Simulation summary

When Na3Sm2BiS6 (space group C2/m) is calculated with r2SCAN, the zz component of the Bi electric-field-gradient tensor in its principal axis system is -3.50 ×10²¹ V/m², the η of the EFG at Bi is 0.10, the absolute value of eQV_zz/h at the bismuth nucleus is 35.8 MHz and the max. NQR freq. (Bi) is 5.96 MHz.
When orthorhombic Na₂AuBi (space group Cmcm) is calculated with r²SCAN+rVV10, the zz component of the Na electric-field-gradient tensor in its principal axis system is -0.40 ×10²¹ V/m², the η of the EFG at Na is 0.26, the absolute value of eQV_zz/h at the sodium nucleus is 1.01 MHz, the max. NQR freq. (Na) is 0.510 MHz, the zz component of the Bi electric-field-gradient tensor in its principal axis system is -38.6 ×10²¹ V/m² and the η of the EFG at Bi is 0.63.
We ran r2SCAN on LaPdGa2Al (space group I-4m2) and found that its zz component of the Al electric-field-gradient tensor in its principal axis system is -1.09 ×10²¹ V/m², its η of the EFG at Al is 0.00, its absolute value of eQV_zz/h at the aluminum nucleus is 3.86 MHz and its max. NQR freq. (Al) is 1.16 MHz.
When tetragonal V₂Sb (space group I4/mmm) is calculated with r2SCAN, the zz component of the Sb electric-field-gradient tensor in its principal axis system is -9.69 ×10²¹ V/m², the η of the EFG at Sb is 0.00, the absolute value of eQV_zz/h at the antimony nucleus is 127 MHz and the max. NQR freq. (Sb) is 38.2 MHz.
When trigonal PtP₂O₆F₂ (space group P3̄) is calculated with r²SCAN+rVV10, the zz component of the P electric-field-gradient tensor in its principal axis system is 4.15 ×10²¹ V/m², the η of the EFG at P is 0.00, the zz component of the O electric-field-gradient tensor in its principal axis system is 13.4 ×10²¹ V/m², the η of the EFG at O is 0.57, the absolute value of eQV_zz/h at the oxygen nucleus is 8.32 MHz and the max. NQR freq. (O) is 2.36 MHz.
We ran r2SCAN on hexagonal V₂IrC (space group P6₃/mmc) and found that its zz component of the V electric-field-gradient tensor in its principal axis system is -0.35 ×10²¹ V/m², its η of the EFG at V is 0.00, its absolute value of eQV_zz/h at the vanadium nucleus is 0.441 MHz, its max. NQR freq. (V) is 0.094 MHz and its zz component of the C electric-field-gradient tensor in its principal axis system is 0.03 ×10²¹ V/m².
We ran r2SCAN on tetragonal Pd₉AgZn₂ (space group P4/mmm) and found that its zz component of the Ag electric-field-gradient tensor in its principal axis system is 0.55 ×10²¹ V/m², its η of the EFG at Ag is 0.00, its zz component of the Zn electric-field-gradient tensor in its principal axis system is -0.33 ×10²¹ V/m², its η of the EFG at Zn is 0.00, its absolute value of eQV_zz/h at the zinc nucleus is 0.981 MHz and its max. NQR freq. (Zn) is 0.294 MHz.
We ran r2SCAN on hexagonal Mg₃CoRh₂Sn₃ (space group P6̄2m) and found that its zz component of the Mg electric-field-gradient tensor in its principal axis system is -0.93 ×10²¹ V/m², its η of the EFG at Mg is 0.39, its absolute value of eQV_zz/h at the magnesium nucleus is 4.46 MHz, its max. NQR freq. (Mg) is 1.30 MHz, its zz component of the Co electric-field-gradient tensor in its principal axis system is 8.72 ×10²¹ V/m² and its η of the EFG at Co is 0.00.
We ran r2SCAN on orthorhombic YRh₆Ga₅ (space group Cmmm) and found that its zz component of the Y electric-field-gradient tensor in its principal axis system is 1.25 ×10²¹ V/m² and its η of the EFG at Y is 0.48.
We ran r²SCAN+rVV10 on TlHgNbBr6 (space group P-31c) and found that its zz component of the Br electric-field-gradient tensor in its principal axis system is 15.7 ×10²¹ V/m², its η of the EFG at Br is 0.46, its absolute value of eQV_zz/h at the bromine nucleus is 117 MHz and its max. NQR freq. (Br) is 60.5 MHz.
We ran r²SCAN+U on monoclinic Na₂NpPuCl₈ (space group P2/m) and found that its zz component of the Na electric-field-gradient tensor in its principal axis system is 0.50 ×10²¹ V/m², its η of the EFG at Na is 0.66, its absolute value of eQV_zz/h at the sodium nucleus is 1.27 MHz and its max. NQR freq. (Na) is 0.677 MHz.
We ran r²SCAN+U+rVV10 on triclinic NiRh₂F₁₂ (space group P1̄) and found that its zz component of the Ni electric-field-gradient tensor in its principal axis system is 2.13 ×10²¹ V/m², its η of the EFG at Ni is 0.15, its absolute value of eQV_zz/h at the nickel nucleus is 8.34 MHz, its max. NQR freq. (Ni) is 4.19 MHz, its zz component of the Rh electric-field-gradient tensor in its principal axis system is 22.7 ×10²¹ V/m² and its η of the EFG at Rh is 0.07.
When cubic BaIrSb (space group P2₁3) is calculated with r²SCAN+rVV10, the zz component of the Ba electric-field-gradient tensor in its principal axis system is -0.88 ×10²¹ V/m², the η of the EFG at Ba is 0.00, the absolute value of eQV_zz/h at the barium nucleus is 5.04 MHz, the max. NQR freq. (Ba) is 2.52 MHz, the zz component of the Sb electric-field-gradient tensor in its principal axis system is 17.5 ×10²¹ V/m² and the η of the EFG at Sb is 0.00.
When orthorhombic Pd₆PtGa₂ (space group Fmmm) is calculated with r2SCAN, the zz component of the Ga electric-field-gradient tensor in its principal axis system is 2.16 ×10²¹ V/m², the η of the EFG at Ga is 0.71, the absolute value of eQV_zz/h at the gallium nucleus is 8.93 MHz and the max. NQR freq. (Ga) is 4.83 MHz.
When trigonal Hf₃IrZn₂ (space group P3̄m1) is calculated with r2SCAN, the zz component of the Zn electric-field-gradient tensor in its principal axis system is 0.53 ×10²¹ V/m², the η of the EFG at Zn is 0.00, the absolute value of eQV_zz/h at the zinc nucleus is 1.58 MHz and the max. NQR freq. (Zn) is 0.473 MHz.
We ran r²SCAN+rVV10 on PdBrCl (space group P21/c) and found that its zz component of the Br electric-field-gradient tensor in its principal axis system is -42.7 ×10²¹ V/m², its η of the EFG at Br is 0.26, its absolute value of eQV_zz/h at the bromine nucleus is 319 MHz, its max. NQR freq. (Br) is 161 MHz, its zz component of the Cl electric-field-gradient tensor in its principal axis system is -19.0 ×10²¹ V/m² and its η of the EFG at Cl is 0.55.
When MnTeS4 (space group P2/m) is calculated with r²SCAN+rVV10, the zz component of the Mn electric-field-gradient tensor in its principal axis system is -1.49 ×10²¹ V/m², the η of the EFG at Mn is 0.80, the absolute value of eQV_zz/h at the manganese nucleus is 11.9 MHz, the max. NQR freq. (Mn) is 3.24 MHz, the zz component of the Te electric-field-gradient tensor in its principal axis system is 5.40 ×10²¹ V/m² and the η of the EFG at Te is 0.16.
We ran r²SCAN+rVV10 on monoclinic C₆H₂N₆O₂ (space group P2₁/c) and found that its zz component of the H electric-field-gradient tensor in its principal axis system is 3.01 ×10²¹ V/m², its η of the EFG at H is 0.15, its absolute value of eQV_zz/h at the hydrogen nucleus is 0.208 MHz, its max. NQR freq. (H) is 0.164 MHz, its zz component of the O electric-field-gradient tensor in its principal axis system is -17.8 ×10²¹ V/m² and its η of the EFG at O is 0.24.
When rhombohedral Cs₃Sc₃NpS₈ (space group R3̄m) is calculated with r²SCAN+rVV10, the zz component of the Cs electric-field-gradient tensor in its principal axis system is -17.0 ×10²¹ V/m², the η of the EFG at Cs is 0.59, the absolute value of eQV_zz/h at the cesium nucleus is 1.41 MHz, the max. NQR freq. (Cs) is 0.291 MHz, the zz component of the Sc electric-field-gradient tensor in its principal axis system is -0.54 ×10²¹ V/m² and the η of the EFG at Sc is 0.95.
When orthorhombic Cs₂KYAs₂ (space group Ibam) is calculated with r²SCAN+rVV10, the zz component of the Cs electric-field-gradient tensor in its principal axis system is -5.08 ×10²¹ V/m², the η of the EFG at Cs is 0.57, the absolute value of eQV_zz/h at the cesium nucleus is 0.421 MHz, the max. NQR freq. (Cs) is 0.087 MHz, the zz component of the K electric-field-gradient tensor in its principal axis system is -3.02 ×10²¹ V/m² and the η of the EFG at K is 0.42.
We ran r2SCAN on La2MgAg (space group P4/mmm) and found that its zz component of the La electric-field-gradient tensor in its principal axis system is 3.69 ×10²¹ V/m², its η of the EFG at La is 0.00, its absolute value of eQV_zz/h at the lanthanum nucleus is 18.4 MHz, its max. NQR freq. (La) is 3.94 MHz, its zz component of the Mg electric-field-gradient tensor in its principal axis system is 0.56 ×10²¹ V/m² and its η of the EFG at Mg is 0.00.
We ran r²SCAN+rVV10 on monoclinic Ag₂SbBr₅ (space group Cm) and found that its zz component of the Ag electric-field-gradient tensor in its principal axis system is -13.2 ×10²¹ V/m², its η of the EFG at Ag is 0.31, its zz component of the Sb electric-field-gradient tensor in its principal axis system is -19.2 ×10²¹ V/m², its η of the EFG at Sb is 0.10, its absolute value of eQV_zz/h at the antimony nucleus is 253 MHz and its max. NQR freq. (Sb) is 75.7 MHz.
We ran r2SCAN on hexagonal Sc₁₀In₃Sb₃ (space group P6̄2m) and found that its zz component of the In electric-field-gradient tensor in its principal axis system is 11.2 ×10²¹ V/m², its η of the EFG at In is 0.28, its absolute value of eQV_zz/h at the indium nucleus is 209 MHz, its max. NQR freq. (In) is 34.7 MHz, its zz component of the Sb electric-field-gradient tensor in its principal axis system is 9.77 ×10²¹ V/m² and its η of the EFG at Sb is 0.02.
We ran r2SCAN on ScZr2 (space group C2/m) and found that its zz component of the Sc electric-field-gradient tensor in its principal axis system is 2.42 ×10²¹ V/m², its η of the EFG at Sc is 0.74, its absolute value of eQV_zz/h at the scandium nucleus is 12.9 MHz and its max. NQR freq. (Sc) is 2.60 MHz.
When rhombohedral MgIn₂HfO₆ (space group R3) is calculated with r2SCAN, the zz component of the Mg electric-field-gradient tensor in its principal axis system is 0.46 ×10²¹ V/m², the η of the EFG at Mg is 0.00, the absolute value of eQV_zz/h at the magnesium nucleus is 2.19 MHz, the max. NQR freq. (Mg) is 0.658 MHz, the zz component of the Hf electric-field-gradient tensor in its principal axis system is 9.01 ×10²¹ V/m² and the η of the EFG at Hf is 0.00.
When monoclinic CsAm₂Cl₈ (space group C2/m) is calculated with r²SCAN+rVV10, the zz component of the Cs electric-field-gradient tensor in its principal axis system is 1.62 ×10²¹ V/m², the η of the EFG at Cs is 0.65, the absolute value of eQV_zz/h at the cesium nucleus is 0.134 MHz and the max. NQR freq. (Cs) is 0.027 MHz.
We ran r²SCAN+U on monoclinic AgCuGaF₆ (space group C2/c) and found that its zz component of the Ag electric-field-gradient tensor in its principal axis system is 2.97 ×10²¹ V/m², its η of the EFG at Ag is 0.71, its zz component of the Cu electric-field-gradient tensor in its principal axis system is 29.2 ×10²¹ V/m², its η of the EFG at Cu is 0.03, its absolute value of eQV_zz/h at the copper nucleus is 155 MHz and its max. NQR freq. (Cu) is 77.7 MHz.
When trigonal CaBiTeO₆ (space group P3̄1c) is calculated with r2SCAN, the zz component of the Ca electric-field-gradient tensor in its principal axis system is 0.33 ×10²¹ V/m², the η of the EFG at Ca is 0.00, the absolute value of eQV_zz/h at the calcium nucleus is 0.325 MHz, the max. NQR freq. (Ca) is 0.070 MHz, the zz component of the Bi electric-field-gradient tensor in its principal axis system is 19.7 ×10²¹ V/m² and the η of the EFG at Bi is 0.00.
We ran r2SCAN on NaEuPt2P2 (space group P63/mmc) and found that its zz component of the Na electric-field-gradient tensor in its principal axis system is -0.43 ×10²¹ V/m², its η of the EFG at Na is 0.00, its absolute value of eQV_zz/h at the sodium nucleus is 1.08 MHz, its max. NQR freq. (Na) is 0.541 MHz, its zz component of the Eu electric-field-gradient tensor in its principal axis system is -2.49 ×10²¹ V/m² and its η of the EFG at Eu is 0.00.
We ran r2SCAN on orthorhombic SrRhAg (space group Imma) and found that its zz component of the Ag electric-field-gradient tensor in its principal axis system is -14.7 ×10²¹ V/m² and its η of the EFG at Ag is 0.22.
When tetragonal BaSr₂Au₄ (space group I4̄2d) is calculated with r2SCAN, the zz component of the Ba electric-field-gradient tensor in its principal axis system is -3.88 ×10²¹ V/m², the η of the EFG at Ba is 0.00, the absolute value of eQV_zz/h at the barium nucleus is 22.1 MHz, the max. NQR freq. (Ba) is 11.1 MHz, the zz component of the Sr electric-field-gradient tensor in its principal axis system is -1.01 ×10²¹ V/m² and the η of the EFG at Sr is 0.97.
When monoclinic Ca₂Mg₃Rh₂ (space group C2/m) is calculated with r2SCAN, the zz component of the Ca electric-field-gradient tensor in its principal axis system is -2.73 ×10²¹ V/m², the η of the EFG at Ca is 0.50, the absolute value of eQV_zz/h at the calcium nucleus is 2.69 MHz, the max. NQR freq. (Ca) is 0.562 MHz, the zz component of the Rh electric-field-gradient tensor in its principal axis system is -5.11 ×10²¹ V/m² and the η of the EFG at Rh is 0.64.